First-principles data

Within hybrid DFT (HSE06), the (100) facet of beryllium mercury telluride (BeHg$_{2}$Te$_{3}$) in Cmc2$_{1}$, orthorhombic (19.6 Å thick layer) is found to have a calculated band gap of 1.6 eV.
Within hybrid DFT (HSE06), intermetallic Ta$_{4}$W$_{5}$ in I4/mmm, tetragonal is found to have a density of states within about 0.4 eV of the Fermi level of 0.587 states/eV per atom.
$\mathrm{Be_{Pb}}$ in alpha-plumbic oxide (sublattice concentration 1/8) was studied in DFT (PBEsol), where its calculated gap between filled and empty levels equals 0.000 eV.
Within PET-OMat-S (machine-learned potential), intermetallic ZrMnCu$_{4}$ in F$\bar{4}$3m, cubic is found to have a Poisson's ratio (Hill average) of 0.307, a longitudinal speed of sound in a polycrystal of 4.796 km/s, a transverse speed of sound in a polycrystal of 2.531 km/s and an elastic Debye temperature of 350.4 K.
The (10-10) surface of In3P2As in P63mc (3.6 Å film) was studied in DFT (r2SCAN), where its ionization energy equals 5.3 eV.
intermetallic MgHfPd$_{2}$ in P6$_{3}$/mmc, hexagonal was studied in SCAN+rVV10, where its density of states within about 0.4 eV of the Fermi level equals 0.554 states/eV per atom.
Within DFT (r2SCAN), the (010) facet of zinc bismuth oxide (ZnBi$_{2}$O$_{4}$) in C2/m, monoclinic (5.1 Å thick layer) is found to have an electron affinity of 3.1 eV.
Within DFT (PBEsol), the (010) surface of Nb4W3 in Cm (4.8 Å film) is found to have a density of states within about 0.2 eV of the Fermi level of 1.075 states/eV per atom.
The (110) facet of intermetallic NbRhAl$_{2}$ in P4/mmm, tetragonal (8.3 Å thick layer) was studied in r2SCAN+D3(BJ)-ATM, where its surface energy equals 2.3 J/m².
Within MACE-MPA-0 (machine-learned potential), the (100) facet of scandium oxide (Sc$_{2}$O) in I4$_{1}$/amd, tetragonal (10.9 Å thick layer) is found to have a surface energy of 1.1 J/m².
Within DFT (PBEsol), $\mathrm{V_{N}}^{0}$ (next to 4 Mo and 1 Ta) in tantalum molybdenum nitride (Ta$_{2}$MoN$_{3}$) in Pmc2$_{1}$, orthorhombic (relative to the pure elements, supercell of 24 atoms) is found to have a formation energy of 0.8 eV.
Within HISS+SOC, the (001) facet of magnesium gallium arsenide (MgGaAs) in C2, monoclinic (7.5 Å thick layer) is found to have a work function of 3.4 eV.
Within DFT (r2SCAN), WMo$_{2}$Ge$_{4}$Si$_{2}$ in Fmm2, orthorhombic is found to have a lattice constant a of 4.648 Å, a lattice constant b of 8.061 Å, a lattice constant c of 13.93 Å, a density of 9.196 g/cm³, a mean distance to the nearest neighbour of 2.624 Å and a shortest distance between two atoms of 2.575 Å.
Within SevenNet-0 (machine-learned potential), titanium chromium silicide (Ti$_{2}$CrSi$_{2}$) in P4/mbm, tetragonal is found to have an elastic constant C44 of 82.12 GPa, a highest zone-centre vibration of the computed cell of 486.0 cm⁻¹, a Poisson's ratio (Hill average) of 0.346, a longitudinal speed of sound in a polycrystal of 7.172 km/s, a transverse speed of sound in a polycrystal of 3.478 km/s and an elastic Debye temperature of 480.2 K.
Within r2SCAN+rVV10, $\mathrm{Cd_{Ga}}$ in intermetallic Ru$_{3}$FeGa$_{2}$ in P4/mmm, tetragonal (sublattice concentration 1/8) is found to have a substitution energy of 2.0 eV.
intermetallic ScTiNi in P$\bar{6}$2m, hexagonal was studied in SevenNet-0 (machine-learned potential), where its lowest optical phonon at the zone centre (negative if imaginary) equals 70.43 cm⁻¹.
barium platinum iridium germanide (BaPtIrGe$_{2}$) in I$\bar{4}$m2, tetragonal was studied in hybrid DFT (HSE06), where its density of states within about 0.4 eV of the Fermi level equals 0.328 states/eV per atom.
Within PBEsol+D3(BJ), $\mathrm{Ga_{Se}}^{0}$ (site 6 of 7) in Ga$_{7}$AlSe$_{7}$S in P3m1, trigonal (cell size N$_{atoms}$ = 48) is found to have a calculated gap between filled and empty levels of 0.000 eV.
Pd substituting for Cu in TaRhCu4 in F-43m (3.12% Pd) was studied in DFT (r2SCAN), where its density of states within about 0.4 eV of the Fermi level equals 0.394 states/eV per atom.
$\mathrm{S_{i}}^{0}$ in In$_{8}$Te$_{4}$Se$_{3}$S in P3m1, trigonal (relative to the pure elements, supercell of 48 atoms) was studied in DFT (PBEsol) (remark: doubtful: it includes the strain energy of another functional's geometry), where its formation energy equals -0.2 eV.
Within DFT (r2SCAN), the (100) facet of intermetallic Hf$_{2}$Au$_{3}$ in P4/nmm, tetragonal (5.3 Å thick layer) is found to have a density of states within about 0.2 eV of the Fermi level of 0.691 states/eV per atom.
$\mathrm{V_{Se}}^{0}$ (next to 1 Cd and 3 Zn) in magnesium cadmium zinc selenide (MgCdZn$_{6}$Se$_{8}$) in P$\bar{4}$m2, tetragonal (cell size N$_{atoms}$ = 32) was studied in hybrid DFT (HSE06), where its calculated widest gap near the Fermi level equals 2.404 eV and its calculated gap between filled and empty levels equals 2.404 eV.
yttrium silver indium sulfide (Y$_{3}$Ag$_{4}$InS$_{8}$) in C2/m, monoclinic was studied in hybrid DFT (HSE06), where its calculated widest gap near the Fermi level equals 2.057 eV and its calculated gap between filled and empty levels equals 2.057 eV.
The (010) facet of intermetallic FePt$_{3}$Cu$_{2}$ in Cmmm, orthorhombic (5.8 Å thick layer) was studied in WC, where its density of states within about 0.2 eV of the Fermi level equals 0.774 states/eV per atom, its spin polarisation near the Fermi level equals -34.56 % and its largest spin moment on one atom equals 3.173 μB.
A vanadium-on-Sn substitution in D019 Ti$_{3}$Sn in P6$_{3}$/mmc, hexagonal (sublattice concentration 1/6) was studied in rMS-RPBEl, where its density of states within about 0.4 eV of the Fermi level equals 1.132 states/eV per atom.
ordered Ba$_{0.75}$Sr$_{0.25}$Mg$_{2}$ in R3m, rhombohedral was studied in TM, where its density of states within about 0.4 eV of the Fermi level equals 0.885 states/eV per atom.
intermetallic Ti$_{2}$Ru$_{3}$Ga in P$\bar{3}$m1, trigonal was studied in DFT (r2SCAN), where its density of states within about 0.4 eV of the Fermi level equals 0.544 states/eV per atom.
titanium vanadium sulfide (TiV$_{5}$S$_{6}$) in P$\bar{3}$1m, trigonal was studied in vdW-DF2, where its density of states within about 0.4 eV of the Fermi level equals 1.049 states/eV per atom.
The (110) facet of Al$_{2}$GeSe in I$\bar{4}$2d, tetragonal (10.1 Å thick layer) was studied in DFT-LDA, where its calculated band gap equals 0.5 eV.
Within DFT (r2SCAN), $\mathrm{Fe_{Cr}}$ in barium chromium sulfide (BaCrS$_{2}$) in P4/nmm, tetragonal (sublattice concentration 1/8) is found to have a substitution energy of 0.8 eV.
A (110) slab of ordered W$_{0.4}$Mo$_{0.6}$ (thickness ~9 Å, Nb replacing the outermost Mo atoms) was studied in hybrid DFT (HSE06), where its density of states within about 0.2 eV of the Fermi level equals 0.569 states/eV per atom.
A (001) film of PdIn (about 10 Å thick, with Al for the outermost In) was studied in hybrid DFT (HSE06), where its density of states within about 0.2 eV of the Fermi level equals 0.223 states/eV per atom.